Calculated properties

- CdTlSb in Pnma: r2SCAN+rVV10 calculated band gap 0.00 eV
- monoclinic Li₂MgCl₄ in No. 7: PBEsol net moment 0.00 μB/atom
- tetragonal ScPd₂H₂ in No. 139: a learned potential, on a structure that the potential relaxed and DFT didn't volume by a learned potential, on a structure that it relaxed and DFT didn't 10.62 Å³ per atom, formation energy by a learned potential, on a structure that it relaxed and DFT didn't -0.296 eV per atom, energy above rivals by a learned potential, on a structure that it relaxed and DFT didn't 361 meV per atom
- monoclinic barium thiocyanate in No. 15: DD-r2SCANH with spin-orbit coupling excess of the least direct gap over the band gap by DD-r2SCANH 0.06 eV